Calculated properties

| crystal | case | method | remark | EA [eV] |
|---|---|---|---|---|
| SiPS3 | sheet | SCAN | - | 4.0 |
| ordered WSe1.5Te0.5 | 2D sheet | HSE06 hybrid DFT | doubtful | 3.2 |
| Si3C5 | 2D sheet | DFT (PBE) | doubtful | 4.2 |
| HfSn2Se6 | 2D sheet, +1.5% biaxial strain in its plane | DFT (PBEsol) | - | 5.6 |
| ordered W0.5Mo0.5O3 | 2D sheet | DFT (PBEsol) | doubtful | 7.7 |
| Ge2SSe | sheet, +1% uniaxial strain along a shortest lattice vector | DFT-LDA | - | 3.5 |
| Mo3S4Te2 | 2D sheet, +0.8% uniaxial strain along a shortest lattice vector | PBE0@PBE | doubtful | 2.7 |
| AsSbSTe2 | sheet | DFT (PBE) | doubtful | 5.4 |